Computed values

harmonic transition-state theory on r2SCAN+rVV10//rev-vdW-DF2 gives *AlHF → *AlH + *F on the Al/Rh-terminated RhAl(110) facet (remark: the same calculation in rev-vdW-DF2 missed its lab check on barriers) a log₁₀(k_−1/s⁻¹), reverse step, per site with θ = 1 for each reacting adsorbate, T = 300 °C of 10.3.
harmonic transition-state theory on optB88-vdW//rev-vdW-DF2 gives the reaction AlH(N(CH3)3)* → Al(N(CH3)3)* + H* on Co(0001) (remark: the same calculation in rev-vdW-DF2 missed its lab check on barriers) a log₁₀(k_−1/s⁻¹), reverse step, per site with θ = 1 for each reacting adsorbate, T = 300 °C of 11.7.
harmonic transition-state theory on optB88-vdW//rev-vdW-DF2 gives cleavage of nitrogen from surface-bound CH<sub>2</sub>N, with CH<sub>2</sub> and N both staying adsorbed, on CoSi<sub>2</sub>(111) terminated by silicon (remark: the same calculation in rev-vdW-DF2 missed its lab check on barriers; the surface itself rearranges) a log₁₀(k_−1/s⁻¹), reverse step, per site with θ = 1 for each reacting adsorbate, T = 300 °C of 3.0.
harmonic transition-state theory on RPBE//rev-vdW-DF2 gives the surface reaction CH<sub>3</sub>CH<sub>2</sub>CH<sub>3</sub>_ads → CH<sub>3</sub>CH<sub>2</sub>CH<sub>2</sub>_ads + H_ads on single-crystal Ru(0001) a log₁₀(k_−1/s⁻¹), reverse step, per site with θ = 1 for each reacting adsorbate, T = 300 °C of 7.3 and a log10 γ at 300 °C, γ = reaction probability per gas-surface collision of -12.7.
harmonic transition-state theory on r2SCAN+rVV10//rev-vdW-DF2 gives surface decomposition of HCN* to CN* + H* on the Si termination of TiSi<sub>2</sub>(111) in the C54 phase (remark: the same calculation in rev-vdW-DF2 missed its lab check on barriers; the surface itself rearranges) a log₁₀(k_−1/s⁻¹), reverse step, per site with θ = 1 for each reacting adsorbate, T = 300 °C of 5.9.
harmonic transition-state theory on optB88-vdW//rev-vdW-DF2 predicts that the reaction IrCp(CO)2* + O* → IrCp(CO)* + CO2* on Ir(211) (remark: the same calculation in rev-vdW-DF2 missed its lab check on barriers; a lower path, on which other bonds change too, may exist; only an estimate, as no saddle converged) has a log₁₀(k_−1/s⁻¹), reverse step, per site with θ = 1 for each reacting adsorbate, T = 300 °C of 1.6.
harmonic transition-state theory on r2SCAN+rVV10//rev-vdW-DF2 gives the elementary step Al(C<sub>2</sub>H<sub>5</sub>)<sub>3</sub>* + * → Al(C<sub>2</sub>H<sub>5</sub>)<sub>2</sub>* + C<sub>2</sub>H<sub>5</sub>* on Al-terminated Al<sub>3</sub>Ti(110) (remark: the same calculation in rev-vdW-DF2 missed its lab check on barriers; it probably has a faster way to split; no saddle, as the path falls straight to the products; a reactant or product has no intact minimum; further bonds break past the saddle) a log₁₀(k_−1/s⁻¹), reverse step, per site with θ = 1 for each reacting adsorbate, T = 300 °C of 10.3.
harmonic transition-state theory on RPBE//rev-vdW-DF2 predicts that H loss from cyclo[CH<sub>2</sub>CH<sub>2</sub>CH<sub>2</sub>CH<sub>2</sub>CHCH]* to the surface, giving cyclo[CH<sub>2</sub>CH<sub>2</sub>CH<sub>2</sub>CHCHCH]* + H*, on Cu(111) has a log₁₀(k_−1/s⁻¹), reverse step, per site with θ = 1 for each reacting adsorbate, T = 300 °C of 8.9 and a log10 γ at 300 °C, γ = reaction probability per gas-surface collision of -19.0.
harmonic transition-state theory on r2SCAN+rVV10//rev-vdW-DF2 gives the reaction MoF5* + BH2* → MoF4* + BH2F* on Mo(110) precovered with 23.2 B per nm² (simulation cell of 1.12 nm² in the surface plane) (remark: the same calculation in rev-vdW-DF2 missed its lab check on clean surfaces' barriers; an adsorbed state may be short-lived; a ligand has nearly left the adsorbed molecule; a bond is so stretched that an adsorbate may be little more than its pieces; the barrier may be too low, as DFT didn't follow the whole path; only an estimate, as no saddle converged; further bonds break past the saddle) a log₁₀(k_−1/s⁻¹), reverse step, per site with θ = 1 for each reacting adsorbate, T = 300 °C of -6.0.
harmonic transition-state theory on RPBE//rev-vdW-DF2 gives the Si<sub>2</sub>H<sub>6</sub>(a) → 2 SiH<sub>3</sub>(a) step on a tetragonal MoSi<sub>2</sub>(112) slab with Si termination (remark: DFT didn't follow the whole path) a log₁₀(k_−1/s⁻¹), reverse step, per site with θ = 1 for each reacting adsorbate, T = 300 °C of -6.2 and a log10 γ at 300 °C, γ = reaction probability per gas-surface collision of -11.7.
harmonic transition-state theory on RPBE//rev-vdW-DF2 gives the reaction SiI3* → SiI2* + I* on Si-terminated NbSi2(10-12) (remark: the surface itself rearranges) a log₁₀(k_−1/s⁻¹), reverse step, per site with θ = 1 for each reacting adsorbate, T = 300 °C of 7.1.
harmonic transition-state theory on RPBE//rev-vdW-DF2 predicts that *NiF<sub>2</sub> → *NiF + *F on the Ni/Si-terminated NiSi(111) facet (remark: a bond is so stretched that an adsorbate may be little more than its pieces; the saddle has no imaginary mode on a rigid slab; the surface itself rearranges; the barrier may be too low, as DFT didn't follow the whole path) has a log₁₀(k_−1/s⁻¹), reverse step, per site with θ = 1 for each reacting adsorbate, T = 300 °C of 0.9.
harmonic transition-state theory on RPBE//rev-vdW-DF2 predicts that the reaction Al(CH3CH(CH2)CH3)2(Me-amd)* → Al(CH3CH(CH2)CH3)2* + Me-amd* on Al-terminated θ-CuAl2(001) (Me-amd: N,N'-dimethylacetamidinate) (remark: the path may rise further; only an estimate, as no saddle converged) has a log₁₀(k_−1/s⁻¹), reverse step, per site with θ = 1 for each reacting adsorbate, T = 300 °C of -2.5 and a log10 γ at 300 °C, γ = reaction probability per gas-surface collision of -19.6.
harmonic transition-state theory on optB88-vdW//rev-vdW-DF2 predicts that HCl* + * → Cl* + H* on Rh(211), with * a surface site (remark: the same calculation in rev-vdW-DF2 missed its lab check on barriers; no saddle, as the path falls straight to the products; a reactant or product has no intact minimum) has a log₁₀(k_−1/s⁻¹), reverse step, per site with θ = 1 for each reacting adsorbate, T = 300 °C of -1.4.
harmonic transition-state theory on RPBE//rev-vdW-DF2 predicts that cleavage of hydrogen from surface-bound CH<sub>2</sub>C, with CHC and H both staying adsorbed, on tetragonal WSi<sub>2</sub>(112) terminated by silicon has a log₁₀(k_−1/s⁻¹), reverse step, per site with θ = 1 for each reacting adsorbate, T = 300 °C of 1.5.
harmonic transition-state theory on RPBE//rev-vdW-DF2 gives the reaction Ru(tmm)(CO)3* → Ru(tmm)(CO)2* + CO* on Ru/Si-terminated CsCl-type RuSi(110) (tmm: trimethylenemethane) (remark: the saddle is mainly another motion than the bond's breaking) a log₁₀(k_−1/s⁻¹), reverse step, per site with θ = 1 for each reacting adsorbate, T = 300 °C of -11.2 and a log10 γ at 300 °C, γ = reaction probability per gas-surface collision of -21.6.
harmonic transition-state theory on rev-vdW-DF2 predicts that the reaction Al(Me-amd)I* → AlI* + Me-amd* on Al/Co-terminated CoAl(110) (Me-amd: N,N'-dimethylacetamidinate) (remark: this method missed its lab check on barriers; the barrier may be far too high, as the path may not begin at the reactant's lowest pose) has a log₁₀(k_−1/s⁻¹), reverse step, per site with θ = 1 for each reacting adsorbate, T = 300 °C of 9.9.
harmonic transition-state theory on rev-vdW-DF2 predicts that the reaction SiI* + H* → HI* + Si* on Si-terminated IrSi(011) (axes b < a < c) (remark: this method missed its lab check on barriers; no saddle, and the path may rise further) has a log₁₀(k_−1/s⁻¹), reverse step, per site with θ = 1 for each reacting adsorbate, T = 300 °C of 12.8.
harmonic transition-state theory on RPBE//rev-vdW-DF2 predicts that the reaction SiH2I2* → SiH2I* + I* on Si-terminated PtSi(011) (axes b < a < c) has a log₁₀(k_−1/s⁻¹), reverse step, per site with θ = 1 for each reacting adsorbate, T = 300 °C of -2.0 and a log10 γ at 300 °C, γ = reaction probability per gas-surface collision of -8.1.
harmonic transition-state theory on RPBE//rev-vdW-DF2 gives the reaction Ti(CH3CH(CH3)O)2* + H* → Ti(CH3CH(CH3)O)* + CH3CH(CH3)OH* on Al-terminated γ-TiAl(110) (remark: the saddle is only one stage's, and another may be higher; DFT didn't follow the whole path) a log₁₀(k_−1/s⁻¹), reverse step, per site with θ = 1 for each reacting adsorbate, T = 300 °C of 9.7.
harmonic transition-state theory on r2SCAN+rVV10//rev-vdW-DF2 gives the decomposition of adsorbed Mo(NH<sub>2</sub>)I<sub>3</sub> to adsorbed MoI<sub>3</sub> and NH<sub>2</sub> over the Mo/N-terminated (001) surface of β-Mo<sub>2</sub>N (remark: the same calculation in rev-vdW-DF2 missed its lab check on barriers; the program warned about an electronic state; further bonds break past the saddle) a log₁₀(k_−1/s⁻¹), reverse step, per site with θ = 1 for each reacting adsorbate, T = 300 °C of 9.5.
harmonic transition-state theory on r2SCAN+rVV10//rev-vdW-DF2 gives dissociation of adsorbed SiN(CH<sub>3</sub>)<sub>2</sub> into adsorbed N(CH<sub>3</sub>)<sub>2</sub> and an adsorbed Si atom on Ni-terminated δ-Ni<sub>2</sub>Si(100) (axes b < a < c) (remark: the same calculation in rev-vdW-DF2 missed its lab check on barriers; the surface itself rearranges) a log₁₀(k_−1/s⁻¹), reverse step, per site with θ = 1 for each reacting adsorbate, T = 300 °C of 7.2.
harmonic transition-state theory on optB88-vdW//rev-vdW-DF2 predicts that the reaction AlCl2* → AlCl* + Cl* on W(110) (remark: the same calculation in rev-vdW-DF2 missed its lab check on barriers) has a log₁₀(k_−1/s⁻¹), reverse step, per site with θ = 1 for each reacting adsorbate, T = 300 °C of 7.6.
harmonic transition-state theory on optB88-vdW//rev-vdW-DF2 gives cleavage of hydrogen from surface-bound Ta(C<sub>2</sub>H<sub>5</sub>)I<sub>4</sub>, with Ta(C<sub>2</sub>H<sub>4</sub>)I<sub>4</sub> and H both staying adsorbed, on Al<sub>3</sub>Ta(110) terminated by aluminum (remark: the same calculation in rev-vdW-DF2 missed its lab check on barriers; a lower minimum than the products' lies just after the saddle) a log₁₀(k_−1/s⁻¹), reverse step, per site with θ = 1 for each reacting adsorbate, T = 300 °C of 5.0.